Sc2InC (scandium indium carbide) (R-3m, No. 166); DFT-r2SCAN; distance between the nearest scandium and carbon atoms 2.29 angstrom; distance between the nearest scandium and indium atoms 3.24 angstrom
Sr2MgSe3 (strontium magnesium selenide) (Pnma, No. 62); r2SCAN+rVV10; distance between the nearest magnesium and selenium atoms 2.52 angstrom; distance between the nearest strontium and selenium atoms 3.07 angstrom
Y4Pd6Pt7 (Im-3m); DFT-r2SCAN; distance between the nearest palladium and platinum atoms 2.55 angstrom; distance between the nearest yttrium and platinum atoms 3.00 angstrom
NaIn2PaTe4 (sodium indium protactinium telluride) (P2/m, No. 10); r2SCAN+rVV10; distance between the nearest protactinium and tellurium atoms 3.04 angstrom; distance between the nearest indium and tellurium atoms 3.14 angstrom; distance between the nearest sodium and tellurium atoms 3.21 angstrom
KCmS2 (R-3m, No. 166); r2SCAN+rVV10; closest curium–sulfur separation 2.81 angstrom; distance between the nearest potassium and sulfur atoms 3.19 angstrom
Fe2Rh5Ir2 intermetallic (P-1, No. 2); DFT-r2SCAN; distance between the nearest iron and rhodium atoms 2.64 angstrom; distance between the nearest rhodium and iridium atoms 2.64 angstrom
Ac2Mg6Si3 (actinium magnesium silicide) (P-62m, No. 189); DFT-r2SCAN; distance between the nearest magnesium and silicon atoms 2.67 angstrom; distance between the nearest actinium and silicon atoms 3.41 angstrom
LaCu9Ag2 intermetallic (R-3m, No. 166); DFT-r2SCAN; closest Cu–Cu contact distance 2.42 angstrom; distance between the nearest copper and silver atoms 2.80 angstrom; distance between the nearest lanthanum and copper atoms 2.89 angstrom
Ca2Sc3Ge4 (calcium scandium germanide) (Pnma, No. 62); DFT-r2SCAN; closest Ge–Ge contact distance 2.61 angstrom; distance between the nearest scandium and germanium atoms 2.76 angstrom; distance between the nearest calcium and germanium atoms 3.00 angstrom
HfRhZn3 intermetallic (P2_1/m, No. 11); DFT-r2SCAN; closest Zn–Zn contact distance 2.46 angstrom; distance between the nearest rhodium and zinc atoms 2.48 angstrom; distance between the nearest hafnium and rhodium atoms 2.76 angstrom
uvarovite (Ca3Cr2Si3O12); r2SCAN+U; distance between the nearest silicon and oxygen atoms 1.64 angstrom; distance between the nearest chromium and oxygen atoms 2.00 angstrom; distance between the nearest calcium and oxygen atoms 2.35 angstrom
Nb4Co2C (niobium cobalt carbide) (Fd-3m, No. 227); DFT-r2SCAN; distance between the nearest niobium and carbon atoms 2.18 angstrom; distance between the nearest niobium and cobalt atoms 2.52 angstrom
MgNiPdO4 (magnesium nickel palladium oxide) (Imma, No. 74); r2SCAN+U; distance between the nearest magnesium and oxygen atoms 1.94 angstrom; distance between the nearest palladium and oxygen atoms 2.00 angstrom; distance between the nearest nickel and oxygen atoms 2.04 angstrom
MgNbVO6 (magnesium niobium vanadium oxide) (P4_2nm, No. 102); DFT-r2SCAN; distance between the nearest vanadium and oxygen atoms 1.82 angstrom; distance between the nearest niobium and oxygen atoms 1.93 angstrom; distance between the nearest magnesium and oxygen atoms 2.04 angstrom
ZrTaGa2 intermetallic (Pnma, No. 62); DFT-r2SCAN; closest Ga–Ga contact distance 2.58 angstrom; distance between the nearest tantalum and gallium atoms 2.71 angstrom; distance between the nearest zirconium and gallium atoms 2.80 angstrom
MgCuAg2 intermetallic (I-4m2, No. 119); DFT-r2SCAN; distance between the nearest copper and silver atoms 2.80 angstrom; distance between the nearest magnesium and silver atoms 2.80 angstrom